Calculated properties

Within r2SCAN+SOC, Pd [Fm-3m] (at 3 GPa) is found to have a density of states N(E) averaged over approximately E_F ± 0.2 eV of 1.985 states/eV per atom and an average v_F of 2.931 10⁵ m/s.